RPBE//rev-vdW-DF2 gives CH₃CH₂OH* → CH₃CHOH* + H* on Rh(111) at a MeCp precoverage of 1.9 nm⁻² (in-plane cell area 1.57 nm²) an Ea,rev (from separately adsorbed products) of 0.52 eV.